Calculated properties

With r2SCAN, we obtain for chromium ruthenium boride (CrRu5B12) in P-62m a heat of formation of -0.33 eV atom⁻¹.